Calculated properties

At the TASK level, a Si vacancy near the SiO2/Si0.5Ge0.5(001) interface (Si0.5Ge0.5 strained to Si) (0.9 Å into the Si0.5Ge0.5 from interface 1, at a site bonded to 1 Ge + 2 O + 1 Si) (remark: one site in one model; one charge is only metastable; the defect moves or rebonds away from this site; the same calculation in HSE06 missed its lab check) shows a transition level above valence band of Si0.5Ge0.5 (-1/-2) of 1.96 eV.